DFT (PBEsol) predicts that MgPd7Au4 (P-1) has a formation enthalpy of -0.23 eV per atom.
r2SCAN+rVV10 predicts that Bi3SbTe6 (R3m) has a formation enthalpy of -0.23 eV per atom.
rev-vdW-DF2 gives Cs2Rb2O (Pbam) a formation enthalpy of -0.66 eV per atom.
DFT (r2SCAN) predicts that ScHfN2 (P4/mmm) has a formation enthalpy of -2.11 eV per atom.
r2SCAN+rVV10 predicts that La2Si3 (Imm2) has a formation enthalpy of -0.71 eV per atom.
DFT (r2SCAN) gives Fe13Co2 (C2/m) a formation enthalpy of -0.07 eV per atom.
DFT (r2SCAN) gives Sr4Ta2O9 (P-3c1) a formation enthalpy of -3.23 eV per atom.
DFT (r2SCAN) predicts that Gd3InO6 (R-3) has a formation enthalpy of -3.26 eV per atom.
hybrid DFT (HSE06) predicts that Sr2Zn3O5 (Amm2) has a formation enthalpy of -1.94 eV per atom.
r2SCAN+rVV10 gives HgP (R-3m) a formation enthalpy of 0.03 eV per atom.
r2SCAN+rVV10 predicts that MoTeSe (P-3m1) has a formation enthalpy of -0.49 eV per atom.
DFT (r2SCAN) gives La3Ni2Ge2 (Immm) a formation enthalpy of -0.69 eV per atom.
HSE06+D3 predicts that Al2SbP (I-42d) has a formation enthalpy of -0.40 eV per atom.
DFT (r2SCAN) predicts that Nb2VRu5B2 (P4/mbm) has a formation enthalpy of -0.55 eV per atom.
hybrid DFT (HSE06) gives ScAl3N4 (Pmn21) a formation enthalpy of -1.54 eV per atom.
DFT (r2SCAN) gives Ag2CdGeSe4 (I-4) a formation enthalpy of -0.38 eV per atom.
r2SCAN+rVV10 gives Sc5Sb2 (Cmcm) a formation enthalpy of -0.76 eV per atom.
DFT (r2SCAN) gives Ca2Sc2Sn2O (I4/mmm) a formation enthalpy of -1.55 eV per atom.
r2SCAN+rVV10 gives V3Mn4Al (Im-3m) a formation enthalpy of -0.31 eV per atom.
DFT (r2SCAN) gives Sc2MgO (P63/mmc) a formation enthalpy of -1.56 eV per atom.
DFT (r2SCAN) predicts that NaAcS2 (I41/amd) has a formation enthalpy of -2.11 eV per atom.
HSE06+D3 predicts that Ba2BiNbO6 (R-3) has a formation enthalpy of -2.60 eV per atom.
DFT (r2SCAN) gives In3Se2S2 (R-3m) a formation enthalpy of -0.66 eV per atom.
r2SCAN+rVV10 predicts that NaSn4S8 (C2/m) has a formation enthalpy of -0.61 eV per atom.